Calculated properties

[MACE-MPA-0 (machine-learned potential)] RuCo3NiAg3 (space group P1), ordered P1 structure with 47% unlike-atom pairs: E − E(P1 order, 40% unlike pairs) = 2.707 meV per atom